DFT results

Calculations on B on Mg's site next to a vacancy of O in MgO [Fm-3m] (charge +1, atom: O with 1 B at 1.43 Å and 4 Mg at 2.15 to 2.25 Å, 1.4 Å from the defect) with r²SCAN ΔSCF (remark: such values missed their lab check) yield a core-level O 1s binding-energy shift (relative to the perfect crystal) of 1.92 eV, an initial-state part of the O 1s shift (relative to the perfect crystal) of 2.09 eV and a final-state (screening) part of the O 1s shift (relative to the perfect crystal) of -0.17 eV.

Calculations on H atom transfer from adsorbed CH<sub>3</sub>CH<sub>2</sub>CH<sub>2</sub>N(CH<sub>3</sub>)CH<sub>3</sub> to the Al-terminated Ni<sub>2</sub>Al<sub>3</sub>(10-11) surface, leaving CH<sub>3</sub>CHCH<sub>2</sub>N(CH<sub>3</sub>)CH<sub>3</sub>* with RPBE//rev-vdW-DF2 yield an activation barrier from the adsorbed reactant of 1.23 eV and an energy of the transition state relative to the gas-phase reactant of 1.05 eV.

With r²SCAN+rVV10, we obtain for the band of the symmetric C-H stretch of CH2 bonded to C and Ru (2 modes per cell) at the reacting site after the step O-H* + Ru(EtCp)(dmpd) → O-Ru(dmpd)* + EtCpH (dmpd = 2,4-dimethylpentadienyl) on α-cristobalite SiO2(101) with 4.9 single silanols per nm² (1.6 nm² cell) (remark: such values missed their lab check in r2SCAN+rVV10; the product may have lower forms) a harmonic wavenumber (intensity-weighted mean) of 3069 cm-1, an anharmonic wavenumber (Morse estimate) of 2938 cm-1 and a harmonic wavenumber with D in place of H of 2232 cm-1.

With r²SCAN molecular dynamics, we obtain for one impact of a neutral 35 eV Ar atom on reconstructed F-terminated a-Al<sub>2</sub>O<sub>3</sub> surface (incident along the normal, on a line that passes 1.32 Å from F 0.7 Å above the top and 1.45 Å from Al 0.5 Å below the top, slab at 0 K, depths below the host's highest atom, negative above it) (remark: one trajectory, not a mean; a learned potential made the glass) a kinetic energy of the projectile (at 1 fs) of 35.02 eV, a kinetic energy of the projectile (at 6 fs) of 34.90 eV, a kinetic energy of the projectile (at 11 fs) of 33.85 eV, a kinetic energy of the projectile (at 16.1 fs) of 29.88 eV, a kinetic energy of the projectile (at 21.4 fs) of 25.83 eV and a kinetic energy of the projectile (at 27.1 fs) of 21.69 eV.